* MnPt7 [Fm-3m], transition: Néel: r2SCAN fit to orders (remark: from a doubtful fit) molecular-field Néel point (fit to ordered spin states) 60 K, θ_CW (fit to energies of magnetic configurations) -179 K, magnon band width W_mag (fit to spin configurations) 10 meV, magnon velocity from energy mapping 5.8 km s⁻¹